DFT results

TiSnGeSiO$_{8}$ (P1, no. 1) / GGA-PBEsol (remark: doubtful: the cell and its end members may not have kept one structure) / mixing energy relative to Sn$_{2}$GeSiO$_{8}$ and Ti$_{2}$GeSiO$_{8}$ in the C2 structure: 5.539 meV/atom